Computed values

Task: estimate the r2SCAN meta-GGA result for a (2 1 1)-oriented body-centered cubic Au surface (terminated by Au over Au).
Answer: outer atoms move out from slab middle (Au) -0.29 Å

Q: What does r2SCAN+rVV10 give for a (0 1 0)-oriented SrBa2Sb2 surface (space group P21/c, monoclinic) (terminated by Ba over Ba and Sr)?
A: The outer atoms move out from slab middle (Ba) is -0.77 Å.